Calculated properties

r²SCAN gives Ca2ZrO2 (P4/nmm) a total magnetic moment per atom of 0.00 μB/atom.
r2SCAN+rVV10 gives Rb6C32Te9 (Pmm2, orthorhombic) a ρ_calc of 3.51 g/cm3, a signed distance to the hull of all other phases (positive above) of 42 meV/atom, a cohesive energy per atom of 6.07 eV per atom and a total density of states (TDOS) at E_F of 0.10 per eV per atom.
r²SCAN gives Pa3Co3Sb4 (I-43d, cubic) a ρ_calc of 11.13 g/cm3, a signed distance to the hull of all other phases (positive above) of -184 meV/atom and a cohesive energy per atom of 4.97 eV per atom.
a search for hops corrected in HSE06 (with a learned potential, which alone relaxed some or all structures) predicts that CaMn2O4 (Pbcm, orthorhombic) has a HSE06 migration energy for vacancy-mediated Ca diffusion along the most favorable pathway of 1.51 eV.
HSE gives W8O23(O2) (P1, triclinic) a calculated bandgap of 2.52 eV.
G0W0 with spin-orbit coupling gives HgCd7Te8 (F-43m, cubic) a calculated bandgap of 1.19 eV.
the study of a defect (r2SCAN+rVV10, against HSE06's band edges, with one trapped carrier's self-interaction removed) predicts that a Sb_Te center in CdBeTe2 (I-42d, tetragonal) has an E_form (mid-gap Fermi level, growth conditions favoring the defect) of 0.23 eV.
r²SCAN gives Nb12Si11B (Amm2) a volume of 15.0 Å³ per atom.
r2SCAN+rVV10 gives Mg3Rh2Cu2CdSb4(114) surface (P-4m2, tetragonal) a work function Φ of 4.34 eV.
r2SCAN+rVV10 predicts that Sn7Te8 (P4/mmm, tetragonal) has a ρ_calc of 6.36 g/cm3, a signed distance to the hull of all other phases (positive above) of 51 meV/atom, a cohesive energy per atom of 3.17 eV per atom and a total density of states (TDOS) at E_F of 0.51 per eV per atom.
r2SCAN+rVV10 predicts that Cs2CdInOF5 (I4mm) has a ρ_calc of 5.87 g/cm3, a signed distance to the hull of all other phases (positive above) of 92 meV/atom and a cohesive energy per atom of 3.90 eV per atom.
RPBE predicts that Fe7Au(001) surface (P4/mmm, tetragonal) (slab: large) has a hydrogen adsorption energy calculated with the RPBE functional of -0.17 eV, a nitrogen adsorption energy calculated with the RPBE functional of -0.68 eV and a DFT-RPBE ΔΔE_ads(H − N) of 0.51 eV.